Simulation summary

crystal & symmetry & functional & result \\
\hline
triclinic C$_{32}$H$_{32}$N$_2$O$_4$S$_4$ & P$\bar{1}$, no. 2 & r²SCAN + SOC & valence spin splitting 0.00 meV; valence spin splitting coefficient α 0.00 eV Å; conduction spin splitting 0.00 meV; conduction spin splitting coefficient α 0.00 eV Å \\
Sr2Si5N8 & Pmn21 & r²SCAN + SOC & valence spin splitting 2 meV; conduction spin splitting 0.00 meV \\
triclinic C$_{19}$H$_{16}$ClNO$_2$ & P$\bar{1}$, no. 2 & r²SCAN + SOC & valence spin splitting 0.00 meV; valence spin splitting coefficient α 0.00 eV Å; conduction spin splitting 0.00 meV; conduction spin splitting coefficient α 0.00 eV Å \\
rhombohedral lithium calcium vanadium nitride (Li$_3$CaVN$_3$) & R$\bar{3}$, no. 148 & r²SCAN + SOC & valence spin splitting 0.00 meV; valence spin splitting coefficient α 0.00 eV Å; conduction spin splitting 0.00 meV; conduction spin splitting coefficient α 0.00 eV Å \\
rhombohedral Li$_2$InIO$_6$ & R3, no. 146 & r²SCAN + SOC & valence spin splitting 0.00 meV; conduction spin splitting 0.00 meV \\
tetragonal potassium calcium magnesium antimonide (K$_2$CaMgSb$_2$) & P$\bar{4}$m2, no. 115 & r²SCAN + SOC & valence spin splitting 0.00 meV; conduction spin splitting 0.00 meV; conduction spin splitting coefficient α 0.08 eV Å \\
monoclinic cesium lithium hafnium selenide (CsLiHfSe$_3$) & P2$_1$/m, no. 11 & r²SCAN + SOC & valence spin splitting 0.00 meV; valence spin splitting coefficient α 0.00 eV Å; conduction spin splitting 0.00 meV; conduction spin splitting coefficient α 0.00 eV Å \\
Tl(H2)(SeH) & P21/c & r²SCAN + SOC & valence spin splitting 0.00 meV; valence spin splitting coefficient α 0.00 eV Å; conduction spin splitting 0.00 meV; conduction spin splitting coefficient α 0.00 eV Å \\
monoclinic Mg$_5$GeBr$_{12}$ & C2/m, no. 12 & r²SCAN + SOC & valence spin splitting 0.00 meV; valence spin splitting coefficient α 0.00 eV Å; conduction spin splitting 0.00 meV; conduction spin splitting coefficient α 0.00 eV Å \\
Cs3InBr6 & P42/m & r²SCAN + SOC & valence spin splitting 0.00 meV; valence spin splitting coefficient α 0.00 eV Å; conduction spin splitting 0.00 meV; conduction spin splitting coefficient α 0.00 eV Å \\
orthorhombic sodium copper titanium sulfide (NaCuTiS$_3$) & Pnma, no. 62 & r²SCAN + SOC & valence spin splitting 0.00 meV; valence spin splitting coefficient α 0.00 eV Å; conduction spin splitting 0.00 meV; conduction spin splitting coefficient α 0.00 eV Å \\
monoclinic sodium silver calcium bromide (Na$_2$Ag$_2$CaBr$_6$) & C2/m, no. 12 & r²SCAN + SOC & valence spin splitting 0.00 meV; valence spin splitting coefficient α 0.00 eV Å; conduction spin splitting 0.00 meV; conduction spin splitting coefficient α 0.00 eV Å \\
trigonal barium magnesium oxide (BaMgO$_2$) & P3$_1$21, no. 152 & r²SCAN + SOC & valence spin splitting 14 meV; valence spin splitting coefficient α 0.07 eV Å; conduction spin splitting 0.00 meV \\
K4MgU3N8 & R-3m & r²SCAN + SOC & valence spin splitting 0.00 meV; valence spin splitting coefficient α 0.00 eV Å; conduction spin splitting 0.00 meV; conduction spin splitting coefficient α 0.00 eV Å \\
triclinic ordered Na$_{0.5}$Li$_{0.5}$BNH$_5$ & P$\bar{1}$, no. 2 & r²SCAN + SOC & valence spin splitting 0.00 meV; valence spin splitting coefficient α 0.00 eV Å; conduction spin splitting 0.00 meV; conduction spin splitting coefficient α 0.00 eV Å \\
tetragonal BaHfOS$_2$ & P4/mmm, no. 123 & r²SCAN + SOC & valence spin splitting 0.00 meV; valence spin splitting coefficient α 0.00 eV Å; conduction spin splitting 0.00 meV; conduction spin splitting coefficient α 0.00 eV Å \\
C12H24AgI3S6 & C2/m & r²SCAN + SOC & valence spin splitting 0.00 meV; valence spin splitting coefficient α 0.00 eV Å; conduction spin splitting 0.00 meV; conduction spin splitting coefficient α 0.00 eV Å \\
C16H12N4O22Rb2U & P-1 & r²SCAN + SOC & valence spin splitting 0.00 meV; valence spin splitting coefficient α 0.00 eV Å; conduction spin splitting 0.00 meV; conduction spin splitting coefficient α 0.00 eV Å \\
orthorhombic potassium nickel sulfide (K$_2$Ni$_3$S$_4$) & Fmmm, no. 69 & r²SCAN + SOC & valence spin splitting 0.00 meV; valence spin splitting coefficient α 0.00 eV Å; conduction spin splitting 0.00 meV; conduction spin splitting coefficient α 0.00 eV Å \\
tetragonal CuSbOS & P4/nmm, no. 129 & r²SCAN + SOC & valence spin splitting 0.00 meV; valence spin splitting coefficient α 0.00 eV Å; conduction spin splitting 0.00 meV; conduction spin splitting coefficient α 0.00 eV Å \\
cubic nickel scandium oxide (Ni$_2$Sc$_2$O$_7$) & Fd$\bar{3}$m, no. 227 & r²SCAN + SOC & valence spin splitting 0.00 meV; valence spin splitting coefficient α 0.00 eV Å; conduction spin splitting 0.00 meV; conduction spin splitting coefficient α 0.00 eV Å \\
tetragonal SrSiP$_2$ & I$\bar{4}$2d, no. 122 & r²SCAN + SOC & valence spin splitting 0.00 meV; conduction spin splitting 0.00 meV \\
rhombohedral Ba$_2$RhTeO$_6$ & R$\bar{3}$m, no. 166 & r²SCAN + SOC & valence spin splitting 0.00 meV; valence spin splitting coefficient α 0.00 eV Å; conduction spin splitting 0.00 meV; conduction spin splitting coefficient α 0.00 eV Å \\
Hf2TiPt4Sb4 & I-42m & r²SCAN + SOC & valence spin splitting 0.00 meV; conduction spin splitting 0.00 meV; conduction spin splitting coefficient α 0.12 eV Å \\
monoclinic rubidium lanthanum actinium telluride (Rb$_3$La$_2$AcTe$_6$) & C2/m, no. 12 & r²SCAN + SOC & valence spin splitting 0.00 meV; valence spin splitting coefficient α 0.00 eV Å; conduction spin splitting 0.00 meV; conduction spin splitting coefficient α 0.00 eV Å \\
monoclinic Rb$_2$ThCl$_4$F$_2$ & C2/m, no. 12 & r²SCAN + SOC & valence spin splitting 0.00 meV; valence spin splitting coefficient α 0.00 eV Å; conduction spin splitting 0.00 meV; conduction spin splitting coefficient α 0.00 eV Å \\
hexagonal Cs$_2$ZrGe$_3$O$_9$ & P6$_3$/m, no. 176 & r²SCAN + SOC & valence spin splitting 0.00 meV; valence spin splitting coefficient α 0.00 eV Å; conduction spin splitting 0.00 meV; conduction spin splitting coefficient α 0.00 eV Å \\
triclinic C$_6$H$_{12}$O$_2$ & P$\bar{1}$, no. 2 & r²SCAN + SOC & valence spin splitting 0.00 meV; valence spin splitting coefficient α 0.00 eV Å; conduction spin splitting 0.00 meV; conduction spin splitting coefficient α 0.00 eV Å \\
K3NbO(HF2)F5 & C2/c & r²SCAN + SOC & valence spin splitting 0.00 meV; valence spin splitting coefficient α 0.00 eV Å; conduction spin splitting 0.00 meV; conduction spin splitting coefficient α 0.00 eV Å \\
tetragonal ordered InSn$_{0.5}$Ge$_{0.5}$Br$_3$ & P4mm, no. 99 & r²SCAN + SOC & valence spin splitting 6 meV; valence spin splitting coefficient α 0.55 eV Å; conduction spin splitting 66 meV; conduction spin splitting coefficient α 1.4 eV Å \\
monoclinic ordered In$_{0.5}$Ga$_{0.5}$Br & P2$_1$/m, no. 11 & r²SCAN + SOC & valence spin splitting 0.00 meV; valence spin splitting coefficient α 0.00 eV Å; conduction spin splitting 0.00 meV; conduction spin splitting coefficient α 0.00 eV Å \\
monoclinic C$_{13}$H$_{13}$N$_3$O$_2$ & P2$_1$, no. 4 & r²SCAN + SOC & valence spin splitting 2 meV; conduction spin splitting 0.00 meV \\